Simulation summary

formula  symmetry  case  theory  valence-band density of states mass from G₀W₀ [m₀]
HgAg2GeTe2Se2  C2  start: r²SCAN, carriers: holes  G0W0@r2SCAN, with spin-orbit coupling where it matters, at 300 K  0.44
BiSrLi  Pnma  -  G0W0@r2SCAN, with spin-orbit coupling where it matters, at 300 K  0.21
AlLa3O6  R-3  -  G0W0@r2SCAN, with spin-orbit coupling where it matters, at 300 K  14.75
Hf2Ba3O7  I4/mmm  -  G0W0@r2SCAN, with spin-orbit coupling where it matters, at 300 K  6.63
Sn2Sb2Te5  P-3m1  -  G0W0@r2SCAN, with spin-orbit coupling where it matters, at 300 K  1.22
BWO (Bi2WO6)  Aea2  -  G0W0@r2SCAN, with spin-orbit coupling where it matters, at 300 K  3.52
Li8TaNb7O24  R3  -  G0W0@r2SCAN, with spin-orbit coupling where it matters, at 300 K  4.83
Zn3SeS2  Cc  -  G0W0@r2SCAN, with spin-orbit coupling where it matters, at 300 K  0.91